First-principles data

Ba2SiTe4 [P2_1/m]; evGW0@r2SCAN; calculated largest energy gap near the Fermi level: 2.322 eV; calculated electronic gap between occupied and empty levels: 2.322 eV
RuAgCu2 [P3m1]; GGA-PBEsol (remark: without LO-TO splitting); maximum zone-center phonon frequency (no LO-TO splitting): 247 cm^-1
Ta4InSe4S4 (001) surface [F-43m], d_slab = 10.4 Å; TM (remark: doubtful: it includes the strain energy of another functional's geometry); surface energy per unit area: 0.41 J/m^2
Au3NbTe4 [P-43m], selenium replacing tellurium, 1/16 substitution; r²SCAN; calculated largest energy gap near the Fermi level: 1.151 eV; calculated electronic gap between occupied and empty levels: 1.151 eV
Ta4NbC4 [I4/m], nitrogen replacing carbon, 1/16 substitution; r2SCAN+rVV10; mean density of states in a window of roughly ±0.4 eV centred on EF: 0.319 states/eV per atom
YZr5In6 [Immm]; LDA (remark: doubtful: it includes the strain energy of another functional's geometry); formation energy: -0.41 eV per atom
Cd2Si2P3As [C2]; r²SCAN; calculated largest energy gap near the Fermi level: 1.532 eV; calculated electronic gap between occupied and empty levels: 1.532 eV
Y8Ag2Ga [C2/m], (100) surface, 8.4 Å film; SCAN+rVV10; vacuum work function: 3.24 eV